Simulation summary

tetragonal caesium tetrachloropalladate(II) (Cs2PdCl4) (space group P4/mmm, no. 123)
functional: HSE
calculated Eg^dir: 3.423 eV

LaYPtGe (space group Amm2)
functional: r²SCAN
ρ(300 K): 43 μΩ-cm

tetragonal Pb4CaTe5 (space group I4/mmm, no. 139)
functional: GGA-PBEsol
remark: doubtful
mean electronic dielectric constant ε∞: 23.04
mean long-wavelength refractive index: 4.800

cubic NbCo2Zn (space group Fm-3m, no. 225)
functional: N12
net magnetization: 0.2 Bohr magnetons per atom